We ran rev-vdW-DF2 on Al(CH3)I2 adsorbed on Al-terminated D023-ZrAl3(110) (remark: this method missed its lab check; some starts fell apart, so it may be short-lived) and found that its adsorption energy E_ads (negative = bound) is -2.00 eV and its energy of formation from Al(s), CH4(g), HI(g) and H2(g) is -3.30 eV.
When an interstitial fluorine atom next to an interstitial oxygen atom in diamond cubic Si [Fd-3m] (overall spin moment 0 μB when the defect charge is +1, 1 μB when it is 0) is calculated with r2SCAN (remark: one charge is never the lowest (negative U); from an extrapolated curve; such barriers missed their lab check, and real ones can be far lower), the classical barrier to electron trapping by the defect in charge state +1, from configuration-coordinate curves is 0.07 eV.
When a single Pt adatom on monolayer h-BN under 1.5% of biaxial tension is calculated with PBEsol (remark: the same calculation in r2SCAN+rVV10 missed its lab check on metal adatoms), the adsorption energy referenced to the isolated gas-phase atom (negative if bound) is -2.214 eV.
We ran rev-vdW-DF2 on r2SCAN+rVV10 geometries on the reaction Si-CH3 + HBr → Si-Br + CH4 of one molecule with one Si-CH3 bond in organosilica glass (SiCOH) with Si:CH3 = 3:1 (model composition Si30C10O55H30) (for one 1.84 Å Si–C bond selected for low transition-state energy, attacked Si coordinated by 3 O and 1 C, leaving C by 3 H and 1 Si, at 111°, 111° and 111° to the breaking bond) (remark: not checked against measurements; the glass is a bond-switching model) and found that its reactant complex energy with respect to the isolated molecule and the empty glass is -0.37 eV.
When randomly distributed Pt_Ni substitutional defects in NiSi2 [Fm-3m] (defect-to-lattice-site ratio 2.9:100, corresponding to 9% of the nickel positions) is calculated with PBEsol, the theoretical density is 5.27 g/cm^3 and the ΔV/V0 vs. the defect-free crystal with equal site count (uncertainty ≥ 0.5 percentage points) is 1.9 %.
When copper substituting for carbon in 4H-SiC (4H, Cu_C(k), q = +3, Cu atom relaxed off-site) is calculated with HSE06 (partly with r2SCAN force constants) + T-matrix (remark: not checked against measurements; the defect's scattering is probably a little low; a charged defect's resonance can depend on the cell's size; from a small supercell, whose images affect the defect strongly), the f_res,min from the phonon scattering phase shifts, sharp or broad resonance is 2.8 THz.
When an oxygen-site vacancy in cassiterite (SnO2) (overall spin moment 1 μB when the defect charge is +1, 0 μB when it is 0) is calculated with HSE06, the mass-weighted atomic displacement between the relaxed +1 and 0 charge states is 3.50 amu^½ Å and the peak atomic displacement for the +1/0 charge-state pair is 0.16 Å.
We ran detailed balance with unit sticking on r2SCAN+rVV10//rev-vdW-DF2 on SiH3I on Co/Si-terminated CoSi2(110) (remark: the same calculation in rev-vdW-DF2 missed its lab check on binding energies) and found that its lg(k_des/s⁻¹) at T = 200 °C is -1.3, its lg(k_des/s⁻¹) at T = 300 °C is 1.8 and its lg(k_des/s⁻¹) at T = 400 °C is 3.9.
We ran HSE06//r2SCAN+rVV10 on the reaction 2 N(surface) + 3 H2O(g) → 3 O(surface) + 2 NH3(g) on initially bare GaN(10-10), after replacing 2 N by 3 O at 1.0 places per nm² (cell area 0.99 nm²) (remark: not checked against measurements) and found that its average reaction energy from zero to this coverage is -2.80 eV.
When the aqueous conversion of [MnBr(H2O)5]⁺ (octahedral, sextet) to [MnBr(H2O)4]⁺ (trigonal bipyramidal, sextet) (atom balance closed with H2O(liq)) is calculated with PBE0-D3(BJ)/SMD//B3LYP-D4 with no outer waters (remark: not checked against measurements), the ΔG°(25 °C) is 8.4 kJ/mol.
When a surface Si atom (bonded to Cl and Ge, and to 2 O of the adsorbate; 1.2 Å below the adsorbate-free surface's top heavy atom) beside reacted O3 (split into 2 × O (on Si) and O (on Ge and Si)) on Cl/Si0.5Ge0.5(100)-(2×1) with two Cl per dimer, one on each atom (adsorption density 0.82 nm⁻²) is calculated with PBEsol ΔSCF on r2SCAN+rVV10 geometries (remark: one random arrangement of the alloy; other products may be lower), the BE(Si 2p3/2) relative to E_vac of the surface prior to adsorption (single-line experimental calibration) is 107.12 eV and the Si 2p3/2 CLS relative to the substrate component is 1.75 eV.
When thermal ALD of Rh on Rh(111) using Rh(acac)(cod) and NH3 (doses: 10 Pa for 2 s then 100 Pa for 10 s, with 5 s purges, acac: acetylacetonate, cod: 1,5-cyclooctadiene) is calculated with a mean-field microkinetic model on optB88-vdW//rev-vdW-DF2 (worse than guessing on published processes) (remark: this model missed its lab check; the model has no sink for the precursor's carbon, so any that stays limits growth; self-limited growth, with solid C favoured; the cycles swing, perhaps falsely, and their mean is taken), the net Rh GPC at 400 °C is 0.42 atoms/nm².
When an O atom (bonded to 2 In and 2 Zn; 3.65 Å from the defect) at interstitial H (charge +1; as a hydroxyl; nearest metals Zn at 2.5 Å, Zn at 2.5 Å, In at 2.6 Å, Zn at 2.9 Å and Zn at 2.9 Å) in indium zinc oxide (amorphous, 1 In per 1 Zn) is calculated with r2SCAN (remark: such values missed their lab check; a learned potential made the glass; the sign means little, as η is near 1), the ¹⁷O QCC (C_Q) is 2.53 MHz and the EFG asymmetry parameter η is 0.97.
When a gallium antisite on the arsenic site next to an arsenic-site vacancy in zincblende GaAs [F-43m] (charge +2, spin 1/2, about Cs symmetry, nucleus: Ga with 4 As at 2.45 to 2.47 Å, 6.15 Å from the atom with the most spin, mean of 2 alike) is calculated with r2SCAN on HSE06 geometries (remark: probably depends on the cell's size), the net spin within the atom's Voronoi cell is 0.019 electrons.
When silicon substituting for hafnium next to strontium substituting for hafnium in monoclinic HfO2 (charge -1, spin 1/2, about C1 symmetry, nucleus: Hf with 7 O at 2.05 to 2.23 Å, 2.16 Å from the atom with the most spin) is calculated with r2SCAN on HSE06 geometries (remark: this charge is never the stable one), the net spin within the atom's Voronoi cell is -0.005 electrons.
We ran B3LYP-D4/C-PCM on the aqueous cleavage of the Si-O bond of Si(CH3)(OH)2-OSiH3 (a cluster model of a low-k organosilicate) by H2O2 (keeping its O-O bond) (3 extra explicit H2O, [etchant] = 1 M, associative pathway) (remark: this method missed its lab check) and found that its Gibbs free energy increase at 25 °C between the two points that define the ωB97M-V barrier is 103.5 kJ/mol.